compound	symmetry	system	method	remark	result
Si(100)-(2×1), with one H on each dimer atom, then modified (H replaced by Br: 0.8 per nm²)	-	recoil ejection of SiBr from the surface, kick along the outward normal to the group SiBr as a whole, which has 3 Si-Si bonds to the surface and whose Si lies 2.08 Å below the highest atom, 1.18 nm² cell at 0 K	DFT (r2SCAN)	this method missed its lab check on differences between elements' cohesive energies	frozen-atom removal energy (to take neutral SiBr far away with every atom frozen) 6.41 eV
SiO2 on 4H-SiC(11-20)	-	Si atom (bonded to 3 C at 1.86 to 1.97 Å; 1.8 Å from the defect's centre; 7.1 Å into the 4H-SiC from the interface) at a C vacancy (charge 0; 6.9 Å into the 4H-SiC from the interface) in a stack	HSE06 ΔSCF	atoms' shifts narrowly missed their lab check; one small model of the interface; the frozen core made Si's shifts 12% too large in test molecules	core-level Si 2p binding-energy shift (relative to the same atom without the defect) -0.36 eV
scandium at a coherent Σ3 (111)[11̄0] twin boundary in face-centered cubic copper	-	substituting for Cu, 3.01 solute atoms per nm²	PBEsol + Landauer transport	the same calculation in r2SCAN missed its lab check on pure metals' clean boundaries; the solute hardly binds there; the solute's site lies off the boundary plane; may not be converged	specific resistance added to the clean boundary's 0.254 fΩ m²; specific resistance 0.280 fΩ m²; mean electron reflection probability 23.8 %; Landauer conductance per area 0.8486 ×10¹⁵ S/m²
a-InZnO (In:Zn = 1:2)	-	O atom (bonded to 1 In and 3 Zn; 3.12 Å from the defect) at an O vacancy holding one H (charge +1; as H on metal; the missing O was bonded to 5 Zn; nearest metals Zn at 1.9 Å, Zn at 2.0 Å, Zn at 2.1 Å, Zn at 2.4 Å and Zn at 2.5 Å)	DFT (r2SCAN)	such values missed their lab check; a learned potential made the glass	quadrupole coupling C_Q of ¹⁷O 3.03 MHz; field-gradient asymmetry η 0.55
gas-phase dissociative electron attachment e⁻ + IrCp(CO)(thf) → IrCp(CO)⁻ + THF	-	thf: tetrahydrofuran	B2GP-PLYP-D3(BJ)//ωB97X-D3(BJ)	not checked against measurements	thermochemical threshold energy at 0 K -0.42 eV
hydroxylated α-cristobalite SiO₂(101) (single silanols, 4.9 OH/nm²)	-	C atom (in C8H19MoN2S; bonded to N and 3 C; one of 2 alike) of the adsorbed product of the step O-Mo(NtBu)2(NMe2)* + H2S → O-Mo(NtBu)2(SH)* + HNMe2 (earlier: Mo(NtBu)2(NMe2)2 binds at O-H and loses NMe2 as HNMe2), coverage 0.61 per nm²	HSE06 ΔSCF on r2SCAN+rVV10 geometries	its lab check passed, but had no case like this; the product may have lower forms	core-level C 1s binding energy (from the vacuum level of the adsorbate-free surface, calibrated to one measured line) 291.42 eV
the transition state of the gas-phase protolysis WCl5 + HBr → WBrCl4 + HCl	-	doublet path	ωB97X-D3(BJ)	-	magnitude of the imaginary frequency 568 cm-1; total Hirshfeld charge on the first reactant's atoms -0.04 e; net spin population on the first reactant's atoms 0.98
acac loss from adsorbed Ru(acac)2(CO)₂, giving Ru(acac)(CO)₂* and acac*, over Ru(0001) at a precoverage of 4.4 C₂H₅ per nm²	-	1.59 nm² cell, acac: acetylacetonate	harmonic transition-state theory on RPBE//rev-vdW-DF2	the layer rearranges into a higher form than its reference, and a lower one may exist; the search may have missed a lower arrangement of the layer; a lower path may have been missed; may be too fast, as any rise to the separated fragments isn't counted; the reactant is unbound in this method, so this means little	log10 of the forward rate constant in s⁻¹ (200 °C) -1.1; log10 of the forward rate constant in s⁻¹ (300 °C) 1.6; log10 of the forward rate constant in s⁻¹ (400 °C) 3.5
cubic Ir (iridium)	Fm3̄m	cleavage fracture on a (111) plane decorated with In_Ir substitutional defects, 3.91 In per nm² or 1 per 4 primitive cells of the plane, neutral cell, cut between atomic planes 2.22 Å apart	DFT (r2SCAN)	not checked against measurements	relaxed work of separation (both faces together) 4.06 J/m²
a free-standing (100) film of 2 cation layers cut from α-PbO2-type (Pbcn) GeO2	-	indexed on a 4.3 × 5.3 × 4.8 Å cell, bare	LDA on r2SCAN+rVV10 geometries	not checked against measurements	energy of the crystal that it was cut from relative to the bulk rutile (P42/mnm) phase 91.3 meV per cation
cubic CoSi₂ (cobalt disilicide)	Fm3̄m	fluorite-type structure, in tension along [211], other stresses relaxed	DFT (r2SCAN)	-	transverse strain (along [01-1], at 1% tensile strain) -0.4 %; transverse strain (along [01-1], at 2.5% tensile strain) -1.1 %; transverse strain (along [01-1], at 5% tensile strain) -2.5 %; transverse strain (along [01-1], at 7.5% tensile strain) -4.1 %
gas-phase dissociative ionization e⁻ + NiCpF → NiCp⁺ + F + 2 e⁻	-	-	CCSD(T)//ωB97X-D3(BJ)	not checked against measurements	thermochemical threshold energy at 0 K 12.17 eV
adsorbed Ta monomer at a type-B step (triangular microfacet) on Hf(0001)	-	-	transition-state theory on RPBE with PBEsol's prefactor	the same calculation in r2SCAN+rVV10 missed its lab check on barriers; the adatom is metastable, as it's lower once it enters or rearranges the surface; only a scale, as the barrier is under 3 kT	rate per path of hopping on the terrace (25 °C) 2e+11 s⁻¹; rate per path of hopping on the terrace (100 °C) 2.9e+11 s⁻¹; rate per path of hopping on the terrace (250 °C) 4.4e+11 s⁻¹; rate per path of hopping on the terrace (400 °C) 5.6e+11 s⁻¹
reaction in which H₂O₂ oxidizes the Si-Si bond of the silicon model cluster Si(OH)₃-Si(SiH₃)₃ in water	-	3 further explicit waters, etchant at 1 mol/L, multistep oxidation	ωB97M-V/SMD//B3LYP-D4	this method missed its lab check; in ωB97M-V/SMD it lies below a neighboring minimum, so is no barrier from that side	Gibbs energy of the first transition state relative to the separated reactants (Si-O forms and H transfer, 25 °C) 72.6 kJ/mol
a-InGaO (In:Ga = 2:1)	-	Ga atom (bonded to 4 O; 2.82 Å from the defect) at interstitial H (charge +1; as a hydroxyl; nearest metals In at 2.5 Å, Ga at 2.6 Å, In at 2.6 Å, Ga at 2.8 Å and In at 2.8 Å)	DFT (r2SCAN)	not checked against measurements; a learned potential made the glass; without the cell's charged background, about 0.2 eV higher per unit of positive charge; with the core hole its sign may differ	initial-state Ga 1s binding-energy shift (relative to its element's mean in the defect-free film) 0.08 eV; initial-state Ga 1s binding-energy shift (relative to the same atom without the defect) 0.05 eV
rhombohedral ZnInGaO₄ (IGZO)	R3m	lead substituting for indium (Pb_In), ordered model, charge +1	DFT (r2SCAN)	-	displacement of Pb from the lattice site 0.02 Å
an α-In2Se3-type monolayer of Ga2SSe2 (S-Ga-Se-Ga-Se from the bottom)	-	the polar form is the one with its fourfold metal below, in a form with sixfold metals and the middle anion centred (AbCaB), on the polar form's lattice	r2SCAN+rVV10	not checked against measurements	energy relative to the polar form 401.47 meV per 5-atom cell
cubic InAs (indium monoarsenide)	F4̄3m	under a constant hydrostatic tension of 2 GPa, in shear on (111) along [11-2], other stresses relaxed, stress and strain counted from the hydrostatic state	RPBE	-	true shear stress (at 21% shear strain) 2.87 GPa; true shear stress (at 24.5% shear strain) 3.12 GPa; true shear stress (at 28% shear strain) 3.33 GPa; true shear stress (at 31.5% shear strain) 3.50 GPa; true shear stress (at 35% shear strain) 3.63 GPa; true shear stress (at 38.5% shear strain) 3.73 GPa
monoclinic ScAl₇N₈	Cm	iridium substituting for aluminum (Ir_Al), an ordered alloy, on the 2a site with 4 N neighbours at a mean 1.91 Å	hybrid DFT (HSE06)	-	distance from the Ir atom to its nearest neighbour, N (charge -1) 2.08 Å; displacement of the Ir atom from the lattice site (charge -1) 0.40 Å; distance from the Ir atom to its nearest neighbour, N (charge -2) 2.06 Å; displacement of the Ir atom from the lattice site (charge -2) 0.45 Å; distance from the Ir atom to its nearest neighbour, N (charge -3) 2.03 Å; displacement of the Ir atom from the lattice site (charge -3) 0.58 Å
H interstitial near the SiO₂–Si(111) interface	-	9.0 Å into the Si from interface 2, bonded to 2 Si at charge +1, bonded to 1 Si at charge -1	TASK	one site in one model; the same calculation in HSE06 missed its lab check	effective correlation energy U (charge 0) -0.07 eV
CaMgSi₂O₆ in non-crystalline form	-	reaction Ca-O + H2 → Ca-H + H-O of one molecule with one Ca-O bond, at one 2.36 Å bond picked as typical, with the attacked Ca bonded to 6 O, and the leaving O to 1 Si, 1 Mg and 1 Ca at angles of 104° and 129° to the bond, at the transition state	r2SCAN+rVV10	a learned potential made the glass; the attacked bond doesn't fully break	Bader charge of the attacked Ca 1.60 e; Bader charge of the leaving O -1.53 e; Bader charge of the molecule's attacking H -0.71 e; Bader charge of the transferred H 0.66 e
adsorbed CH₂CHCHCH on Hf/N-terminated HfN(100)	-	-	optB88-vdW//rev-vdW-DF2	the same calculation in rev-vdW-DF2 missed its lab check	formation energy (against CH4(g) and H2(g)) 3.32 eV
initially bare cubic TaN(100), then modified (added O: 5.2 per nm²)	-	recoil ejection of N from the surface, kick along the outward normal to the N atom, which has 3 N-Ta bonds to the surface and lies 0.81 Å below the highest atom, 0.77 nm² cell at 0 K, one trajectory after a recoil of 10.39 eV	r2SCAN molecular dynamics	-	gain in potential energy (at 57.82 fs) 8.30 eV; gain in potential energy (at 73.14 fs) 8.42 eV
copper-doped ZnTe (F-43m) with a dopant concentration of 5.6×10²⁰ atoms/cm³ (3.12% of the zinc replaced)	-	periodic array of neutral dopants, at the undoped r2SCAN+rVV10 lattice, no spin-orbit coupling	DFT (r2SCAN)	the same calculation in HSE06 missed its lab check	calculated change in the band gap on doping (between the host-like band edges) -0.102 eV